Simulation summary

rhombohedral MoSTe in R3m by PBE -> electron effective mass 0.56 electron masses
orthorhombic CaHf₂O₆Pb in Amm2 by PBEsol -> electron effective mass 0.75 electron masses
orthorhombic Al₂AsP in Pmn2₁ by PBEsol (remark: doubtful) -> electron effective mass 0.31 electron masses
SiGeN2O in P21, +2% biaxial strain in the (100) plane, other dimensions held by PBEsol -> electron effective mass 0.41 electron masses
monoclinic MoS₂Te₂W in Cm, biaxial ε_∥ = +1.5%, (100) plane by r²SCAN+D3(BJ) -> electron effective mass 0.54 electron masses
hexagonal cadmium selenide by rVV10 (remark: doubtful: the gap is so narrow that the bands may be inverted) -> electron effective mass 0.03 electron masses; vs observed: electron mass 0.13 m_e (wurtzite, 300 K)
orthorhombic CuO₃Ta in Cmcm by PW91 (remark: doubtful: it relaxed to a cell whose proportions differ from the given one's by over 8%) -> electron effective mass 1.13 electron masses
ZrCoSb in F-43m, on the lattice of ZrCoBi by LDA -> electron effective mass 1.72 electron masses
trigonal GaIn₃S₂Te₂ in P3m1, biaxial ε_∥ = -0.75%, (0001) plane by r2SCAN -> electron effective mass 0.15 electron masses
monoclinic BaIP in Cc by GLLB-SC -> electron effective mass 0.20 electron masses
tetragonal Ca₂MoO₈W in I4̄ by PBE (remark: doubtful) -> electron effective mass 3.94 electron masses
trigonal Cd₄S₃Se₃Zn₂ in P3m1 by PBE -> electron effective mass 0.10 electron masses
cubic Ga₄MgO₈Zn in F4̄3m by PBEsol -> electron effective mass 0.24 electron masses
La2LuAl3O9 in Cmmm, at 3 GPa by PBE -> electron effective mass 0.54 electron masses
hexagonal barium germanate (BaGeO₃) in P6₃mc by PBEsol -> electron effective mass 0.36 electron masses
orthorhombic Ba₂O₉SrTi₃ in Cmmm by revPBE -> electron effective mass 0.58 electron masses